Computed values

Within r2SCAN+rVV10, the reaction Cl* + SiMe3* → SiMe3Cl (ligand's removal by a reducing agent's fragment; following SiMe3Cl → SiMe3* + Cl*; the grafted Si is bonded to three W of the surface) on unpassivated W(110) surface (1.13 nm² cell) is found to have a transition-state interatomic distance of the C–W bond broken in the reaction, larger of two values of 5.48 Å and a minimum possible magnitude of the imaginary frequency at the saddle point of 165 cm-1.